[PBEsol+SOC] Sn2LaKO6 (space group P4/mmm), -1% biaxial strain in the (110) plane (remark: doubtful): hole effective mass (harmonic mean over directions) = 1.913 m_0
[RPBE] CuGaW2O8 (space group P2) (remark: doubtful): hole effective mass (harmonic mean over directions) = 3.442 m_0